Simulation summary

Crystal; Case; Functional; Remark; Energy required to remove 2 F as free atoms, with the charge staying at +2 [eV]
missing nitrogen atom with 2 added fluorine atoms near the Al0.25Ga0.75N(0001)/Al2O3 interface; Al2O3/Al0.25Ga0.75N interface 1, gallium-polar (0001) orientation of the Al0.25Ga0.75N, 1.5 Å into the Al0.25Ga0.75N; HISS; "one site in one model; the defect moves or rebonds away from this site; not checked against measurements"; 6.65